DFT results

C4H5N3O2 (space group #1), at a pressure of 2 GPa by PBEsol+D3(BJ) => harmonic mean of the directional hole effective masses 1.575 mₑ
C2H4N2O2 (space group P21/c) by r²SCAN+D3(BJ) => harmonic mean of the directional hole effective masses 2.644 mₑ
O3PbPt (space group #63), at the lattice parameters of BaPtO3 by r²SCAN => harmonic mean of the directional hole effective masses 0.849 mₑ, Hill-averaged shear modulus GH 41.27 GPa, Young's modulus (Voigt–Reuss–Hill average) 105.6 GPa, Hill-averaged Poisson ratio 0.279, speed of sound (longitudinal, polycrystalline) 3.524 km s⁻¹
Cd5Pb3S8 (space group #156) by r²SCAN (remark: doubtful) => harmonic mean of the directional hole effective masses 2.865 mₑ
GeS2 (space group #72) by MS1 => harmonic mean of the directional hole effective masses 2.162 mₑ
ordered Cs2SrCl2I0.5Br1.5 (space group #38) by GGA-PBEsol (remark: doubtful) => harmonic mean of the directional hole effective masses 1.923 mₑ
HgPb3S4 (space group #1) by GGA-PBEsol => harmonic mean of the directional hole effective masses 0.155 mₑ
Ag2Cl6InLi (space group #146) by r²SCAN-L => harmonic mean of the directional hole effective masses 3.164 mₑ
SrSc2O4 (space group C2/m) by vdW-DF2 (remark: doubtful) => harmonic mean of the directional hole effective masses 3.189 mₑ
BaVSbO6 (space group P312) by WC => harmonic mean of the directional hole effective masses 1.953 mₑ
α-BeCl2 (space group Ibam) by rev-vdW-DF2 => harmonic mean of the directional hole effective masses 2.901 mₑ
At2Ca (space group #164), +1% (0001) biaxial strain by rev-vdW-DF2 => harmonic mean of the directional hole effective masses 0.489 mₑ, total energy per atom referenced to zero strain 0.780 meV/atom, avg. in-plane stress (+ = tension) 0.300 GPa
Na2O4Se (space group #63), uniaxial strain ε = +1.5% along [010] by r²SCAN => harmonic mean of the directional hole effective masses 3.236 mₑ, total energy per atom referenced to zero strain 0.868 meV/atom, uniaxial stress (tension positive) 1.028 GPa
Cs3NbO8 (space group #121) by HSE (remark: doubtful: two programs disagree under PBEsol) => harmonic mean of the directional hole effective masses 4.981 mₑ
CrSe4Te2W2 (space group #156) by r²SCAN+rVV10 => harmonic mean of the directional hole effective masses 1.582 mₑ
GaO3Sb (space group #99) by MS2 => harmonic mean of the directional hole effective masses 0.536 mₑ
C14H24Si2 (space group #12) by DFT-LDA (remark: doubtful) => harmonic mean of the directional hole effective masses 2.347 mₑ
BGaN2 (space group #115), uniaxial strain ε = -1% along [110] by DFT-LDA (remark: doubtful: the result may have an error that comes from the set-up or the analysis) => harmonic mean of the directional hole effective masses 0.594 mₑ
C22H18N4O6S2 (space group P21/c), +1.5% uniaxial strain along [100] by r²SCAN+D3(BJ) => harmonic mean of the directional hole effective masses 4.561 mₑ, total energy per atom referenced to zero strain 0.179 meV/atom, uniaxial stress (tension positive) 0.402 GPa
BaBiCsHg (space group #216) by r²SCAN => harmonic mean of the directional hole effective masses 0.373 mₑ
CSe2 (space group #136), under +1.5% shear between [110] and [001] by HSEsol (remark: doubtful) => harmonic mean of the directional hole effective masses 0.911 mₑ
HfK2Li2Se4 (space group #12) by SCAN (remark: doubtful) => harmonic mean of the directional hole effective masses 0.583 mₑ
PSbSiZn (space group #9) by DFT-LDA => harmonic mean of the directional hole effective masses 0.172 mₑ
C9H3Cl2NO2S (space group #15), at a pressure of 1.5 GPa by r²SCAN+D3(BJ) (remark: doubtful) => harmonic mean of the directional hole effective masses 4.239 mₑ
MgPb3SnTe5 (space group #160) by r²SCAN => harmonic mean of the directional hole effective masses 0.144 mₑ
Mg2PbSe2SnTe2 (space group #156), -1% (0001) biaxial strain by r²SCAN => harmonic mean of the directional hole effective masses 0.519 mₑ, median photon energy of the optical transitions 4.077 eV, total energy per atom referenced to zero strain 1.541 meV/atom, avg. in-plane stress (+ = tension) -0.755 GPa
AuBaLuS2Te (space group #63) by r²SCAN => harmonic mean of the directional hole effective masses 0.474 mₑ
S7SeSn3Ti (space group #160) by GGA-PBEsol => harmonic mean of the directional hole effective masses 0.789 mₑ
ordered GaTe0.25Se0.75 (space group #186), uniaxial strain ε = +1% along [1-100] by DFT-LDA => harmonic mean of the directional hole effective masses 0.104 mₑ, total energy per atom referenced to zero strain 0.652 meV/atom, uniaxial stress (tension positive) 0.831 GPa
C-type Lu2O7Si2, under +3.38% shear between [001] and [010] by GGA-PBEsol => harmonic mean of the directional hole effective masses 2.661 mₑ, total energy per atom referenced to zero strain 3.277 meV/atom, shear stress σs 2.486 GPa
Mg4SSe2Te (space group C2) by HLE17 (remark: doubtful) => harmonic mean of the directional hole effective masses 1.691 mₑ
Mg3HgZnTe5 (space group R3m) by GGA-PBEsol => harmonic mean of the directional hole effective masses 0.202 mₑ